Calculated properties

r²SCAN gives Ni3MnFe2O8 in R3m a calculated E_g of 0.00 eV. GGA-PBE predicts that CrSeF in I4/m has a calculated E_g of 0.96 eV. GGA-PBE gives NaSrBi in P-62m a calculated E_g of 0.18 eV. r²SCAN predicts that ScNi3B2 in P6_222 has a calculated E_g of 0.00 eV. Experimentally, TiO2 (I41/amd) has a band gap of 3.2 eV (anatase). an optimally tuned hybrid gives anatase TiO2 in I41/amd a calculated E_g of 3.82 eV. In experiments on LiGaS2 (Pna21), the band gap is 4.15 eV. HSE predicts that LiGaS2 in P2_12_12_1 has a calculated E_g of 3.99 eV. G0W0 with spin-orbit coupling predicts that BaAtI in P4/nmm has a calculated E_g of 3.99 eV. HSE predicts that BOF in Pmc2_1 has a calculated E_g of 8.49 eV.